Calculated properties

PBEsol run on rhombohedral Li2NbO6Ta [R3], uniaxial strain ∥ [0001]: +3% (remark: doubtful) finished: conduction-band effective mass = 1.41 mₑ
r2SCAN+D3(BJ)-ATM run on Cs4BiTaCl12 [R-3m], +1% biaxial strain in the (0001) plane (remark: doubtful: the result may have an error that comes from the set-up or the analysis) finished: conduction-band effective mass = 4.21 mₑ
revTPSS run on trigonal SeTe7W4 [P3m1], uniaxial strain ∥ [1-100]: -1% (remark: doubtful) finished: conduction-band effective mass = 0.46 mₑ
vdW-DF run on SnSi3O8 [P2/m], -1.5% uniaxial strain along [001] finished: conduction-band effective mass = 0.47 mₑ
PBE+D3(BJ) run on tetragonal MgO2Sn [P4mm], at 3 GPa finished: conduction-band effective mass = 0.45 mₑ
r2SCAN run on orthorhombic MgO5Zn4 [Imm2], uniaxial [010] strain of +2.4%, laterally clamped finished: conduction-band effective mass = 0.23 mₑ
LDA run on KInP2S7 [C2] finished: conduction-band effective mass = 1.35 mₑ
LDA run on orthorhombic Al2GaP3 [C222], -1% biaxial strain parallel to (010) (remark: doubtful) finished: conduction-band effective mass = 0.34 mₑ
PBEsol run on monoclinic Al3GaO6 [Cm], shear strain of +1.2% between the [100] and [010] directions finished: conduction-band effective mass = 0.36 mₑ
PBEsol run on InAlN2 [C2] finished: conduction-band effective mass = 0.16 mₑ
rev-vdW-DF2 run on orthorhombic AlAsB3N3 [Imm2], using the AlB3N3P cell parameters finished: conduction-band effective mass = 0.55 mₑ
MS2 run on Bi2Te3 [R-3m] (remark: doubtful: the gap is so narrow that the bands may be inverted) finished: conduction-band effective mass = 0.09 mₑ; vs experimental value: electron mass 0.58 m_e (tetradymite, density-of-states)
PBE+D3(BJ) run on monoclinic Cl4MgZn [P2/m] finished: conduction-band effective mass = 0.47 mₑ
r2SCAN+rVV10 run on trigonal Ge2Te5Y2 [P-3m1] finished: conduction-band effective mass = 0.63 mₑ
AM05 run on cubic perovskite barium zirconate finished: conduction-band effective mass = 0.47 mₑ
PBE run on vacancy-ordered double perovskite cesium tellurium chloride [Fm-3m], uniaxial strain ∥ [110]: -0.8% (remark: doubtful) finished: conduction-band effective mass = 0.74 mₑ
RPBE run on rhombohedral LiS2Sb [R-3m] finished: conduction-band effective mass = 0.29 mₑ
LDA run on orthorhombic Cd4HgS5 [Imm2], +3% biaxial strain parallel to (001) finished: conduction-band effective mass = 0.06 mₑ
BLYP run on tetragonal Cl6NaPb2Rb [P4/mmm] finished: conduction-band effective mass = 0.66 mₑ
PBEsol run on trigonal BaF6Mg2 [P-3m1] finished: conduction-band effective mass = 0.48 mₑ
PBEsol run on monoclinic Al3InN4 [Cm], uniaxial strain ∥ [001]: -1% finished: conduction-band effective mass = 0.24 mₑ
AM05 run on hexagonal carbon dioxide [P6_222], at 12 GPa (remark: doubtful) finished: conduction-band effective mass = 0.79 mₑ
r2SCAN run on rhombohedral GeLi2MoO6 [R-3], at 4 GPa (remark: doubtful) finished: conduction-band effective mass = 1.61 mₑ
PBE+D3(BJ) run on MgSn5O6 [P4mm] finished: conduction-band effective mass = 0.34 mₑ